{"compound": "Ru₄Ir₅", "space_group": "No. 139", "method": "DFT (r2SCAN)", "Ru–Ru nearest-neighbor distance [Å]": 2.64, "Ir–Ir nearest-neighbor distance [Å]": 2.68}
{"compound": "MgTi₂O₄", "space_group": "No. 1", "method": "r2SCAN+U", "Ti–O nearest-neighbor distance [Å]": 1.84, "Mg–O nearest-neighbor distance [Å]": 1.96}
{"compound": "C10H8CaF4O6", "space_group": "C2/c", "method": "r2SCAN+rVV10", "H–O nearest-neighbor distance [Å]": 0.98, "H–C nearest-neighbor distance [Å]": 1.09, "C–O nearest-neighbor distance [Å]": 1.25, "C–F nearest-neighbor distance [Å]": 1.33, "C–C nearest-neighbor distance [Å]": 1.38, "Ca–O nearest-neighbor distance [Å]": 2.31}
{"compound": "Y₂Au₅Zn₅", "space_group": "No. 47", "method": "DFT (r2SCAN)", "Zn–Zn nearest-neighbor distance [Å]": 2.61, "Au–Zn nearest-neighbor distance [Å]": 2.68, "Y–Au nearest-neighbor distance [Å]": 2.99}
{"compound": "Ba5Sb2O10", "space_group": "Cmc21", "method": "DFT (r2SCAN)", "Sb–O nearest-neighbor distance [Å]": 1.93, "Ba–O nearest-neighbor distance [Å]": 2.47}
{"compound": "ScHf5", "space_group": "P-62m", "method": "DFT (r2SCAN)", "Hf–Hf nearest-neighbor distance [Å]": 3.12, "Sc–Hf nearest-neighbor distance [Å]": 3.15}
{"compound": "YMnPd₆", "space_group": "No. 123", "method": "DFT (r2SCAN)", "Mn–Pd nearest-neighbor distance [Å]": 2.75, "Pd–Pd nearest-neighbor distance [Å]": 2.75, "Y–Pd nearest-neighbor distance [Å]": 2.84}
{"compound": "Ni₅SbTe₂", "space_group": "No. 139", "method": "r2SCAN+rVV10", "Ni–Te nearest-neighbor distance [Å]": 2.48, "Ni–Ni nearest-neighbor distance [Å]": 2.57, "Ni–Sb nearest-neighbor distance [Å]": 2.57}
{"compound": "ErPtSb", "space_group": "No. 216", "method": "DFT (r2SCAN)", "Er–Pt nearest-neighbor distance [Å]": 2.83, "Pt–Sb nearest-neighbor distance [Å]": 2.83}
{"compound": "Sc₃Rh", "space_group": "No. 62", "method": "DFT (r2SCAN)", "Sc–Rh nearest-neighbor distance [Å]": 2.58}
{"compound": "Zn2P2S7", "space_group": "C2", "method": "DFT (r2SCAN)", "P–S nearest-neighbor distance [Å]": 2.00, "Zn–S nearest-neighbor distance [Å]": 2.31}
{"compound": "YMn₂PaO₈", "space_group": "No. 5", "method": "r2SCAN+U", "Mn–O nearest-neighbor distance [Å]": 1.86, "Pa–O nearest-neighbor distance [Å]": 2.10, "Y–O nearest-neighbor distance [Å]": 2.21}
{"compound": "TaNi₉As₂", "space_group": "No. 123", "method": "DFT (r2SCAN)", "Ni–As nearest-neighbor distance [Å]": 2.51, "Ni–Ni nearest-neighbor distance [Å]": 2.53, "Ta–Ni nearest-neighbor distance [Å]": 2.53}
{"compound": "NiInHfS₃", "space_group": "No. 2", "method": "DFT (r2SCAN)", "Ni–S nearest-neighbor distance [Å]": 2.26, "Hf–S nearest-neighbor distance [Å]": 2.53, "In–S nearest-neighbor distance [Å]": 3.03}
{"compound": "Rb3Ca2NpS6", "space_group": "C2/m", "method": "r2SCAN+rVV10", "Np–S nearest-neighbor distance [Å]": 2.64, "Ca–S nearest-neighbor distance [Å]": 2.84, "Rb–S nearest-neighbor distance [Å]": 3.26}
{"compound": "MgBi₃", "space_group": "No. 44", "method": "r2SCAN+rVV10", "Mg–Bi nearest-neighbor distance [Å]": 3.10}